DFT results

Crystal; Symmetry; Case; Method; Electron work function [eV]
Ni3Si4; C2/m; (001) surface, 17.9 Å film; r²SCAN+rVV10; 4.52